{"formula": "Ir(cyclo[C(CH2)CHCHCHCH])(chd) adsorbed on Ir(111)", "case": "chd: 1,3-cyclohexadiene", "xc": "rev-vdW-DF2", "shortest Ir-Ir bond length at the adsorbate/surface interface [Å]": 2.55, "shortest C–Ir bond length between adsorbate and surface [Å]": 2.10, "maximum C-C bond length within the adsorbate [Å]": 1.54, "longest Ir-C bond length in the adsorbate [Å]": 2.26}